Calculated properties

When interstitial O at the Σ7 (321)[-111] symmetric tilt grain boundary in CsCl-type RuAl (3.0 at/nm² of solute) is calculated with DFT (r2SCAN), the shortest O-Al distance is 1.81 Å, the shortest O-Ru distance is 2.16 Å, the Bader charge of the O solute is -1.49 e and the expansion normal to the boundary, relative to the clean one is 0.22 Å.

When interstitial O at the (211) twin boundary in θ-CuAl2 (2.71 at/nm² of solute) is calculated with DFT (r2SCAN) (remark: may include another fault beside the boundary), the shortest O-Al distance is 1.84 Å and the expansion normal to the boundary, relative to the clean one is 0.07 Å.